| crystal | system | functional | remark | result |
|---|---|---|---|---|
| decomposition of surface-bound CHNC to surface-bound CNC and hydrogen adatom on Co(0001) | - | RPBE//rev-vdW-DF2 | - | reaction barrier measured from the adsorbed reactant 0.74 eV |
| vacuum-separated ZrO2 (100) slab containing 4 cation planes and constructed from the tetragonal structure (space group P42/nmc) | indexed on a 3.6 × 3.6 × 5.2 Å cell, bare | r2SCAN+rVV10 | not checked against measurements; the film left that phase as it relaxed, and what it became depends on the search | mean cation–O bond length for 3-coordinate O at the surface 2.15 angstrom; average Bader charge on surface O atoms bonded to 3 cations -1.31 e |